r²SCAN+rVV10 run on TlInZrCl₆ (P-31c) finished: per-atom electron population of the occupied Zr(4d) states = 2.4, per-atom electron population of the occupied Cl(3p) states = 5.4, DOS-weighted average of E − E_VBM over occupied Cl 3p states = -2.59 eV
r²SCAN+rVV10 run on Mo₃Te₄Se₂ (P-6m2) finished: Bader partial charge averaged over Mo sites = 0.80 e, Bader partial charge averaged over Te sites = -0.32 e, Bader partial charge averaged over Se sites = -0.57 e
r2SCAN run on La₂FePt₃Ge₄ (P-4m2) finished: plasma frequency = 2.18 eV, vF,rms = 2.82 ×10⁵ m/s, figure of merit ρ0λ = 33.7 ×10⁻¹⁶ Ω m², minimum unscreened plasma frequency = 1.32 eV, maximum plasma energy ħω_p = 2.50 eV, resistivity × MFP along the best axis = 26.2 ×10⁻¹⁶ Ω m²
r2SCAN run on W₃Fe (Cmmm) finished: absorptive part of the interband relative permittivity at 0.5 eV = 85, absorptive part of the interband relative permittivity at 0.75 eV = 66, absorptive part of the interband relative permittivity at 1 eV = 39, absorptive part of the interband relative permittivity at 1.25 eV = 32, absorptive part of the interband relative permittivity at 1.5 eV = 29, absorptive part of the interband relative permittivity at 2 eV = 27
r2SCAN run on KLaPdO₃ (C2/m) finished: Bader partial charge averaged over K sites = 0.82 e, Bader partial charge averaged over La sites = 2.09 e, Bader partial charge averaged over Pd sites = 0.75 e, Bader partial charge averaged over O sites = -1.22 e
r²SCAN+rVV10 run on La₄IrAsTe₂ (P2/m) finished: resistivity × MFP, worst axis = 56.2 ×10⁻¹⁶ Ω m², charge-current spin polarization Pj = -2 %
r2SCAN run on Pr₄O₄(AsO₄)Br (P4₂/m) finished: average QTAIM atomic volume of Pr = 18.0 Å³, average QTAIM atomic volume of As = 7.4 Å³, average QTAIM atomic volume of O = 14.6 Å³, average QTAIM atomic volume of Br = 39.2 Å³
HSE06 run on ZnHfN₂ (I-42d) finished: computed direct band gap = 3.81 eV, computed band gap with SOC = 3.24 eV, computed direct band gap with SOC = 3.67 eV